1. monoclinic ZnCaAs (space group C2/m, monoclinic), p-type carriers: r2SCAN + spin-orbit coupling (remark: The undoped crystal's own electrons and holes change the coefficient by 10 μV/K or more up to 10¹⁸ per cm³ at 600 K and up to 10¹⁹ at 900 K, and the second set's often at heavier doping and lower temperature too. Those values hang on the gap, and on giving electrons and holes the same relaxation time. r2SCAN usually makes a gap too narrow. HSE06 gives these bands a gap of 0.77 eV) highest power factor over relaxation time (with a coefficient of at least 100 microvolt per K, 300 K) 5.9 ×10¹⁰ W/(m K² s)
2. monoclinic V3AgO8 (space group P2_1/m, monoclinic), p-type carriers: HSE06 + spin-orbit coupling (remark: The holes are so heavy that they may hop rather than move in bands, which the calculation assumes) highest power factor over relaxation time (300 K) 10 ×10¹⁰ W/(m K² s), highest power factor over relaxation time (600 K) 10 ×10¹⁰ W/(m K² s), highest power factor over relaxation time (900 K) 9.0 ×10¹⁰ W/(m K² s)
3. orthorhombic MgBiO3 (space group Pnma, orthorhombic), n-type carriers: HSE06 + spin-orbit coupling highest power factor over relaxation time (300 K) 10 ×10¹⁰ W/(m K² s), highest power factor over relaxation time (600 K) 7.0 ×10¹⁰ W/(m K² s), highest power factor over relaxation time (900 K) 1.5 ×10¹⁰ W/(m K² s)
4. indium vanadate-V, n-type carriers: r2SCAN + spin-orbit coupling highest power factor over relaxation time (300 K) 9.9 ×10¹⁰ W/(m K² s), highest power factor over relaxation time (600 K) 23 ×10¹⁰ W/(m K² s), highest power factor over relaxation time (900 K) 30 ×10¹⁰ W/(m K² s)
5. tetragonal Ga2AuCuS4 (space group I-4, tetragonal), n-type carriers: HSE06 + spin-orbit coupling highest power factor over relaxation time (300 K) 1.6 ×10¹⁰ W/(m K² s), highest power factor over relaxation time (600 K) 4.4 ×10¹⁰ W/(m K² s), highest power factor over relaxation time (900 K) 7.9 ×10¹⁰ W/(m K² s)
6. Mg2HgCdS4 (space group I-42m), electrons: r2SCAN + spin-orbit coupling highest power factor over relaxation time (300 K) 1.9 ×10¹⁰ W/(m K² s), highest power factor over relaxation time (600 K) 5.1 ×10¹⁰ W/(m K² s), highest power factor over relaxation time (900 K) 9.2 ×10¹⁰ W/(m K² s)
7. hexagonal strontium hydroxychloride (space group P6_3mc, hexagonal), p-type carriers: HSE06 + spin-orbit coupling (remark: The holes are so heavy that they may hop rather than move in bands, which the calculation assumes) highest power factor over relaxation time (300 K) 16 ×10¹⁰ W/(m K² s), highest power factor over relaxation time (600 K) 24 ×10¹⁰ W/(m K² s), highest power factor over relaxation time (900 K) 26 ×10¹⁰ W/(m K² s)
8. Si2Se (space group Cmcm), holes: r2SCAN + spin-orbit coupling (remark: The undoped crystal's own electrons and holes change the coefficient by 10 μV/K or more up to 10¹⁹ per cm³ at 300 K, up to 10²⁰ at 600 K and up to 10²⁰ at 900 K, and the second set's often at heavier doping and lower temperature too. Those values, of which some even have their sign reversed, hang on the gap, and on giving electrons and holes the same relaxation time. r2SCAN usually makes a gap too narrow. HSE06 gives these bands a gap of 0.50 eV) highest power factor over relaxation time (300 K) 4.5 ×10¹⁰ W/(m K² s), highest power factor over relaxation time (600 K) 11 ×10¹⁰ W/(m K² s), highest power factor over relaxation time (900 K) 17 ×10¹⁰ W/(m K² s)
9. rhombohedral cadmium cyanamide (space group R-3m, rhombohedral), n-type carriers: HSE06 + spin-orbit coupling highest power factor over relaxation time (300 K) 13 ×10¹⁰ W/(m K² s), highest power factor over relaxation time (600 K) 39 ×10¹⁰ W/(m K² s), highest power factor over relaxation time (900 K) 71 ×10¹⁰ W/(m K² s)
10. erniggliite (SnTl2As2S6), p-type carriers: HSE06 + spin-orbit coupling highest power factor over relaxation time (300 K) 38 ×10¹⁰ W/(m K² s), highest power factor over relaxation time (600 K) 66 ×10¹⁰ W/(m K² s), highest power factor over relaxation time (900 K) 78 ×10¹⁰ W/(m K² s)
11. orthorhombic Na2CsBO3 (space group Pmmn, orthorhombic), n-type carriers: HSE06 + spin-orbit coupling highest power factor over relaxation time (300 K) 2.8 ×10¹⁰ W/(m K² s), highest power factor over relaxation time (600 K) 7.8 ×10¹⁰ W/(m K² s), highest power factor over relaxation time (900 K) 14 ×10¹⁰ W/(m K² s)
12. hexagonal CsLiN2H4 (space group P6_222, hexagonal), n-type carriers: HSE06 + spin-orbit coupling highest power factor over relaxation time (300 K) 2.8 ×10¹⁰ W/(m K² s), highest power factor over relaxation time (600 K) 7.6 ×10¹⁰ W/(m K² s), highest power factor over relaxation time (900 K) 14 ×10¹⁰ W/(m K² s)
13. orthorhombic cobalt phosphoselenide (space group Pbca, orthorhombic), p-type carriers: r2SCAN + spin-orbit coupling (remark: The undoped crystal's own electrons and holes change the coefficient by 10 μV/K or more up to 10¹⁹ per cm³ at 900 K, and the second set's often at heavier doping and lower temperature too. Those values hang on the gap, and on giving electrons and holes the same relaxation time. r2SCAN usually makes a gap too narrow. HSE06 gives these bands a gap of 1.45 eV) highest power factor over relaxation time (300 K) 11 ×10¹⁰ W/(m K² s), highest power factor over relaxation time (600 K) 26 ×10¹⁰ W/(m K² s), highest power factor over relaxation time (900 K) 37 ×10¹⁰ W/(m K² s)
14. orthorhombic Ag2SiSe3 (space group Cmc2_1, orthorhombic), p-type carriers: HSE06 + spin-orbit coupling highest power factor over relaxation time (300 K) 5.5 ×10¹⁰ W/(m K² s), highest power factor over relaxation time (600 K) 16 ×10¹⁰ W/(m K² s), highest power factor over relaxation time (900 K) 29 ×10¹⁰ W/(m K² s)
15. PbUO4 (space group Pbcm), electrons: HSE06 + spin-orbit coupling highest power factor over relaxation time (300 K) 7.0 ×10¹⁰ W/(m K² s), highest power factor over relaxation time (600 K) 8.5 ×10¹⁰ W/(m K² s), highest power factor over relaxation time (900 K) 8.0 ×10¹⁰ W/(m K² s)
16. CdPdF6 (space group R-3), holes: HSE06 + spin-orbit coupling highest power factor over relaxation time (300 K) 20 ×10¹⁰ W/(m K² s), highest power factor over relaxation time (600 K) 19 ×10¹⁰ W/(m K² s), highest power factor over relaxation time (900 K) 17 ×10¹⁰ W/(m K² s)
17. CaYCuSe3 (space group Cmcm), holes: HSE06 + spin-orbit coupling highest power factor over relaxation time (with a coefficient of at least 100 microvolt per K, 300 K) 4.4 ×10¹⁰ W/(m K² s)
18. monoclinic Bi2AgS3Cl (space group P2_1/m, monoclinic), n-type carriers: r2SCAN + spin-orbit coupling (remark: The undoped crystal's own electrons and holes change the coefficient by 10 μV/K or more up to 10¹⁹ per cm³ at 900 K, and the second set's often at heavier doping and lower temperature too. Those values hang on the gap, and on giving electrons and holes the same relaxation time. r2SCAN usually makes a gap too narrow. HSE06 gives these bands a gap of 1.16 eV) highest power factor over relaxation time (with a coefficient of at least 100 microvolt per K, 300 K) 3.7 ×10¹⁰ W/(m K² s)
19. tetragonal Ti3ZrBa4O12 (space group I4mm, tetragonal), n-type carriers: HSE06 + spin-orbit coupling highest power factor over relaxation time (with a coefficient of at least 100 microvolt per K, 300 K) 7.3 ×10¹⁰ W/(m K² s)
20. hexagonal Ba3Sb2P (space group P-62m, hexagonal), n-type carriers: r2SCAN + spin-orbit coupling (remark: The undoped crystal's own electrons and holes change the coefficient by 10 μV/K or more up to 10¹⁸ per cm³ at 600 K and up to 10¹⁹ at 900 K, and the second set's often at heavier doping and lower temperature too. Those values hang on the gap, and on giving electrons and holes the same relaxation time. r2SCAN usually makes a gap too narrow. HSE06 gives these bands a gap of 0.62 eV) highest power factor over relaxation time (with a coefficient of at least 100 microvolt per K, 300 K) 17 ×10¹⁰ W/(m K² s)
21. hexagonal lanthanum chloride, p-type carriers: r2SCAN + spin-orbit coupling highest power factor over relaxation time (300 K) 13 ×10¹⁰ W/(m K² s), highest power factor over relaxation time (600 K) 22 ×10¹⁰ W/(m K² s), highest power factor over relaxation time (900 K) 27 ×10¹⁰ W/(m K² s)
22. Rh2O3 (space group Pbcn), holes: r2SCAN + spin-orbit coupling (remark: The undoped crystal's own electrons and holes change the coefficient by 10 μV/K or more up to 10¹⁸ per cm³ at 600 K and up to 10¹⁹ at 900 K, and the second set's often at heavier doping and lower temperature too. Those values, of which some even have their sign reversed, hang on the gap, and on giving electrons and holes the same relaxation time. r2SCAN usually makes a gap too narrow. HSE06 gives these bands a gap of 2.53 eV) highest power factor over relaxation time (300 K) 18 ×10¹⁰ W/(m K² s), highest power factor over relaxation time (600 K) 29 ×10¹⁰ W/(m K² s), highest power factor over relaxation time (900 K) 32 ×10¹⁰ W/(m K² s)
23. tetragonal Ru2CaP2 (space group I4/mmm, tetragonal), n-type carriers: HSE06 + spin-orbit coupling highest power factor over relaxation time (300 K) 0.039 ×10¹⁰ W/(m K² s), highest power factor over relaxation time (600 K) 0.14 ×10¹⁰ W/(m K² s), highest power factor over relaxation time (900 K) 0.26 ×10¹⁰ W/(m K² s)
24. hexagonal BiAgCa (space group P6_3mc, hexagonal), n-type carriers: HSE06 + spin-orbit coupling highest power factor over relaxation time (300 K) 18 ×10¹⁰ W/(m K² s), highest power factor over relaxation time (600 K) 58 ×10¹⁰ W/(m K² s), highest power factor over relaxation time (900 K) 100 ×10¹⁰ W/(m K² s)
25. monoclinic Sr3Si2P4 (space group C2/c, monoclinic), p-type carriers: HSE06 + spin-orbit coupling highest power factor over relaxation time (300 K) 9.2 ×10¹⁰ W/(m K² s), highest power factor over relaxation time (600 K) 17 ×10¹⁰ W/(m K² s), highest power factor over relaxation time (900 K) 23 ×10¹⁰ W/(m K² s)
26. triclinic cadmium pyrophosphate (space group P-1, triclinic), n-type carriers: r2SCAN + spin-orbit coupling highest power factor over relaxation time (300 K) 2.7 ×10¹⁰ W/(m K² s), highest power factor over relaxation time (600 K) 7.6 ×10¹⁰ W/(m K² s), highest power factor over relaxation time (900 K) 14 ×10¹⁰ W/(m K² s)
27. Cu2MgSiTe4 (space group I-42m), electrons: r2SCAN + spin-orbit coupling (remark: The undoped crystal's own electrons and holes change the coefficient by 10 μV/K or more up to 10¹⁸ per cm³ at 900 K, and the second set's often at heavier doping and lower temperature too. Those values hang on the gap, and on giving electrons and holes the same relaxation time. r2SCAN usually makes a gap too narrow. HSE06 gives these bands a gap of 1.37 eV) highest power factor over relaxation time (with a coefficient of at least 100 microvolt per K, 300 K) 5.4 ×10¹⁰ W/(m K² s), highest power factor over relaxation time (with a coefficient of at least 100 microvolt per K, 600 K) 22 ×10¹⁰ W/(m K² s)
28. rhombohedral Pb8ZnB6O18 (space group R-3, rhombohedral), n-type carriers: HSE06 + spin-orbit coupling highest power factor over relaxation time (300 K) 12 ×10¹⁰ W/(m K² s), highest power factor over relaxation time (600 K) 14 ×10¹⁰ W/(m K² s), highest power factor over relaxation time (900 K) 15 ×10¹⁰ W/(m K² s)
29. rhombohedral Ag3SeO3F3 (space group R3, rhombohedral), p-type carriers: r2SCAN + spin-orbit coupling (remark: The undoped crystal's own electrons and holes change the coefficient by 10 μV/K or more up to 10²¹ per cm³ at 300 K, up to 10²¹ at 600 K and up to 10²¹ at 900 K, and the second set's often at heavier doping and lower temperature too. Those values, of which some even have their sign reversed, hang on the overlap, and on giving electrons and holes the same relaxation time. r2SCAN can close a real gap. HSE06 gives these bands a gap of 0.95 eV; The holes are so heavy that they may hop rather than move in bands, which the calculation assumes) highest power factor over relaxation time (300 K) 5.9 ×10¹⁰ W/(m K² s), highest power factor over relaxation time (600 K) 0.42 ×10¹⁰ W/(m K² s)
30. monoclinic Be2ZnSe3 (space group Cc, monoclinic), n-type carriers: r2SCAN + spin-orbit coupling highest power factor over relaxation time (300 K) 7.9 ×10¹⁰ W/(m K² s), highest power factor over relaxation time (600 K) 24 ×10¹⁰ W/(m K² s), highest power factor over relaxation time (900 K) 44 ×10¹⁰ W/(m K² s)
31. beta-bismuth triborate, n-type carriers: r2SCAN + spin-orbit coupling (remark: The electrons are so heavy that they may hop rather than move in bands, which the calculation assumes) highest power factor over relaxation time (300 K) 4.5 ×10¹⁰ W/(m K² s), highest power factor over relaxation time (600 K) 3.4 ×10¹⁰ W/(m K² s), highest power factor over relaxation time (900 K) 2.8 ×10¹⁰ W/(m K² s)
32. SrCuInS3 (space group P21/m), holes: r2SCAN + spin-orbit coupling (remark: The undoped crystal's own electrons and holes change the coefficient by 10 μV/K or more up to 10¹⁸ per cm³ at 900 K, and the second set's often at heavier doping and lower temperature too. Those values hang on the gap, and on giving electrons and holes the same relaxation time. r2SCAN usually makes a gap too narrow. HSE06 gives these bands a gap of 1.67 eV) highest power factor over relaxation time (300 K) 13 ×10¹⁰ W/(m K² s), highest power factor over relaxation time (600 K) 17 ×10¹⁰ W/(m K² s), highest power factor over relaxation time (900 K) 19 ×10¹⁰ W/(m K² s)